Calculated properties

Crystal & Symmetry & Method & r²SCAN energy gap with spin-orbit interaction [eV] \\
\hline
ZnSb2Te & R3m & r2SCAN + spin-orbit coupling & 0.00 \\